- amorphous Ga-Zn oxide (Ga:Zn = 1:1), Ga atom (bonded to 4 O; 3.41 Å from the defect) at interstitial H (charge -1; as H on metal; nearest metals Zn at 1.6 Å, Zn at 1.6 Å, Ga at 2.7 Å, Ga at 3.0 Å and Ga at 3.4 Å): DFT-r2SCAN (remark: not checked against measurements; a learned potential made the glass; usually not the lowest form at this charge; includes a lasting rearrangement of the glass; without the cell's charged background, about 0.2 eV higher per unit of positive charge; with the core hole its sign may differ) initial-state Ga 1s core-level binding energy shift relative to the Ga average in the defect-free film -0.04 eV, initial-state contribution to the Ga 1s binding energy shift, referenced to the same atom with no defect present 0.19 eV
- amorphous In-Ga-Zn oxide (In:Ga:Zn = 1:4:1), Ga atom (neighbours O at 1.79, 1.83 and 1.83 Å; H at 1.76 Å; nearest metal Ga at 3.16 Å; 1.76 Å from the defect) at an O vacancy holding one H (charge +1; as H on metal; the missing O was bonded to 3 Ga; nearest metals Ga at 1.8 Å, Ga at 2.0 Å, Ga at 2.5 Å, Ga at 3.4 Å and In at 3.6 Å): DFT-r2SCAN (remark: not checked against measurements; a learned potential made the glass; without the cell's charged background, about 0.2 eV higher per unit of positive charge; with the core hole its sign may differ) initial-state Ga 1s core-level binding energy shift relative to the Ga average in the defect-free film 0.50 eV, initial-state contribution to the Ga 1s binding energy shift, referenced to the same atom with no defect present 0.50 eV